First-principles data

trigonal Mg₃ZrCu₈ [P3m1], Co-for-Cu substitution (site 1 of 4), substitution level 1/24 by DFT-LDA (remark: doubtful: it includes the strain energy of another functional's geometry) -> substitutional energy 0.78 eV
rhombohedral CaTlTeI [R3m] by DFT-LDA -> bulk elastic modulus 27 GPa